DFT results

[r2SCAN + SOC] CaPd2Al3 (P6/mmm), r2SCAN structure: ⟨vF⟩ = 6.36 ×10⁵ m/s
[r2SCAN+rVV10] HCOOH/AlN(101̄0), clean surface, coverage 1.08 per nm², intact (remark: at best metastable, as a reacted form is lower in r2SCAN+rVV10): Bader charge on the adsorbate (net, positive for electron loss) = -0.56 e, vacuum level shift upon adsorption = 0.80 eV
[DFT-PBEsol] MgO (Fm-3m), in shear on (001) along [110], other stresses relaxed: shear force per unit deformed area at 21% shear strain = 22.8 GPa, shear force per unit deformed area at 24.5% shear strain = 23.2 GPa, shear force per unit deformed area at 28% shear strain = 22.4 GPa
[LAK on r2SCAN geometries] amorphous phase of In-Ga-Zn-O with 3:1:1 cation stoichiometry, In atom (bonded to 5 O; 3.67 Å from the defect) at an O vacancy (charge +2; the missing O was bonded to 2 In and 1 Zn; nearest metals In at 2.6 Å, In at 2.6 Å, Zn at 2.9 Å, Ga at 3.1 Å and In at 3.5 Å) (remark: such values missed their lab check, which had only other elements; a learned potential made the glass; includes a lasting rearrangement of the glass): indium-115 quadrupolar coupling C_Q = 306 MHz
[LAK on r2SCAN geometries] amorphous In-Ga-Zn oxide (In:Ga:Zn = 4:2:3), O atom (bonded to 2 In, 1 Ga and 1 Zn; 3.09 Å from the defect) at an O vacancy (charge 0; the missing O was bonded to 1 In and 2 Ga; nearest metals Ga at 1.5 Å, In at 1.7 Å, Ga at 2.9 Å, In at 3.0 Å and Zn at 3.2 Å) (remark: such values missed their lab check; a learned potential made the glass; the sign means little, as η is near 1): ¹⁷O quadrupolar coupling constant C_Q = 2.91 MHz
[ωB97M-V//r2SCAN+rVV10] amorphous Al₂O₃ with 7.2 OH/nm², reaction O-H* + Mo(NtBu)2(NMe2)2 → O-Mo(NtBu)2(NMe2)* + HNMe2 (Mo(NtBu)2(NMe2)2 = bis(tert-butylimido)bis(dimethylamido)molybdenum) at a full inhibitor layer of aniline (bound by aniline + OH* → C6H6N* + H2O; 4.5 per nm²), less one molecule per cell,, 1.11 nm² cell (remark: not checked against measurements; from a constrained structure, not a true saddle; one patch of a glass that a learned potential made; the slab has a lower form): transition-state energy referenced to the reactants at infinite separation = 5.13 eV, change in transition-state energy on inhibition, inhibited minus uninhibited, most favourable site on each surface = 6.38 eV
[RPBE on r2SCAN+rVV10 geometries] one palladium atom on an unsupported 1T-phase SnS₂ monolayer with one sulfur vacancy on the upper side (remark: not checked against measurements): trans-sheet penetration energy barrier measured from the deepest adsorption or binding site = 1.54 eV
[r2SCAN+rVV10] HfSiO₄ (amorphous), one Ar atom, at one cell's lowest site, centred 3.23 Å from the nearest atom of the undisturbed glass, closest contact Ar to O 3.27 Å (remark: not checked against measurements; a learned potential made the glass): solution energy (relative to the free gas, negative if bound) = -0.35 eV, ZPE term in the dissolution energy = 0.01 eV